Simulation summary

Ag₂In (space group Pmmn); HSE; density of electronic states g(E) within roughly 0.2 eV on either side of the Fermi level 0.247 states/eV per atom
ordered CdS₀.₂₅Se₀.₇₅ (space group Pmn2₁), at 3 GPa; HSE; a-axis lattice constant 8.457 angstrom; lattice parameter b 7.324 angstrom; lattice constant c 6.894 angstrom; crystallographic density Dx 5.589 g/cm^3; mean nearest-neighbour distance 2.549 angstrom; minimum first-shell distance around Cd 2.510 angstrom
AlB₂N₂P (space group I-4m2); vdW-DF2; formation energy -0.7 eV/atom
ZnReO₃ (space group R-3); r²SCAN; V/N 10 A^3/atom